Simulation summary

formula, symmetry, system, functional, result
Ru6PtPd, Fm-3m, -, WC, density of states within about 0.2 eV of the Fermi energy 1.065 states/eV per atom
Co2PdNi4, I4mm, -, AM05, density of states within about 0.2 eV of the Fermi energy 1.373 states/eV per atom; spin polarization near EF -76.63 %; highest spin moment of any atom 1.754 Bohr magnetons
Ge1 Si1, I-4m2, -, AM05, density of states within about 0.2 eV of the Fermi energy 0.353 states/eV per atom; average band velocity magnitude at EF 13.36 10⁵ m/s
Co2 Mn1, I4/mcm, -, DFT (PBEsol), density of states within about 0.2 eV of the Fermi energy 1.055 states/eV per atom; spin polarization near EF 9.04 %; highest spin moment of any atom 1.218 Bohr magnetons
Ag1 Au4 Sn3 Sr2, P-4m2, ε_biax = -1% in the (001) plane, DFT (r2SCAN), "density of states within about 0.2 eV of the Fermi energy 0.346 states/eV per atom; energy relative to the unstrained structure 1.128 meV/atom; average in-plane normal stress (+ tensile, − compressive) -0.714 GPa"
Ba1 Ge4 Ni2 Sr1 Zn2, C222, at p = 12 GPa, hybrid DFT (HSE06), density of states within about 0.2 eV of the Fermi energy 0.342 states/eV per atom
C1 Nb2 Si1, P6_3/mmc, ε_biax = +1% in the (0001) plane, revTPSS, density of states within about 0.2 eV of the Fermi energy 0.338 states/eV per atom
Ag1 In1 Sn2 Te4, P2/m, ε_biax = +3% in the (100) plane, DFT (r2SCAN), "density of states within about 0.2 eV of the Fermi energy 0.365 states/eV per atom; energy relative to the unstrained structure 9.877 meV/atom; average in-plane normal stress (+ tensile, − compressive) 1.810 GPa"
Si1 W1, P2_13, uniaxial strain ∥ [111]: +4.5%, rMGGAC, density of states within about 0.2 eV of the Fermi energy 0.557 states/eV per atom
Ni1 V1, P4/mmm, -, v2-sregTM, density of states within about 0.2 eV of the Fermi energy 0.912 states/eV per atom; average band velocity magnitude at EF 3.650 10⁵ m/s
Mo2 Sb3, R-3c, -, hybrid DFT (HSE06), density of states within about 0.2 eV of the Fermi energy 0.768 states/eV per atom
Al1 C2 Li1 Nb4, P-6m2, -, TPSS, density of states within about 0.2 eV of the Fermi energy 0.541 states/eV per atom
Nb4 Sn3, I4/mmm, -, DFT (r2SCAN), density of states within about 0.2 eV of the Fermi energy 0.619 states/eV per atom
Rh3Ni7, C2/m, -, vdW-DF-cx, density of states within about 0.2 eV of the Fermi energy 1.713 states/eV per atom; spin polarization near EF -32.92 %; highest spin moment of any atom 0.637 Bohr magnetons
As1 Ga1 In2 P2, I4mm, -, WC, density of states within about 0.2 eV of the Fermi energy 0.530 states/eV per atom
Cu1 Ta1, Pm-3m, -, MS2, density of states within about 0.2 eV of the Fermi energy 0.430 states/eV per atom